Simulation summary

formula  symmetry  case  functional  remark  formation energy [eV]
Cd2Ta2O7  Fd-3m  neutral O vacancy (4-fold site), 44-atom cell, from the pure elements  PBE  -  3.52
Mn2 Mo1 Si1  Fm-3m  neutral Mn antisite on the Si site, 32-atom cell, chemical potentials of the pure elements  PBEsol  -  1.27
cuprite Cu2O  -  neutral O self-interstitial, Cu-rich limit, 24-atom supercell  revPBE+D3(BJ)  doubtful: it includes the strain energy of another functional's geometry  0.37
ordered ScGa0.5Al0.5O3  R3  neutral Al vacancy, 40-atom cell, chemical potentials of the pure elements  SevenNet-0 (machine-learned potential)  -  12.04
ordered W0.5Mo0.5Se0.5Te1.5  P3m1  neutral W antisite on the Se site, 24-atom cell, chemical potentials of the pure elements  rev-vdW-DF2  -  5.29
ordered In0.5Ga0.5AlO3  R3  neutral Al vacancy (site 2 of 2), 40-atom cell, chemical potentials of the pure elements  r²SCAN  doubtful: it includes the strain energy of another functional's geometry  12.41
ordered MoSSe0.25Te0.75  Pm  neutral Se antisite on the Te site (site 3 of 3), 24-atom cell, chemical potentials of the pure elements  LDA  doubtful: it includes the strain energy of another functional's geometry  -0.61
ordered Al0.75In0.25N  Pm-3m  neutral Al antisite on the In site, 32-atom cell, chemical potentials of the pure elements  MACE-MPA-0 (machine-learned potential)  -  -4.76
ordered Ga0.5Al0.5As0.5Sb0.5  R3m  neutral Ga antisite on the As site, 28-atom cell, chemical potentials of the pure elements  MACE-MPA-0 (machine-learned potential)  -  1.22
Sc3In2N5  R-3m  neutral Sc-on-In antisite, 30-atom cell, from the pure elements  MACE-MPA-0+D3(BJ) (machine-learned potential)  -  -4.76
ordered Ga0.8Al0.2As  Cm  neutral Ga antisite on the As site (site 1 of 5), 30-atom cell, chemical potentials of the pure elements  LDA  -  2.11
ordered Sc0.5In0.5N  R-3m  neutral Sc vacancy, 32-atom cell, chemical potentials of the pure elements  PBE  -  8.87